{"formula": "Cs2HF", "sg": "R-3m", "case": "(11-20) slab, t_film = 6.5 Å", "xc": "HSE06@PBE", "electron affinity [eV]": 0.72}
{"formula": "Al3BAs4", "sg": "R3m", "case": "(11-20) surface, 5.8 Å film", "xc": "PBE", "electron affinity [eV]": 4.48}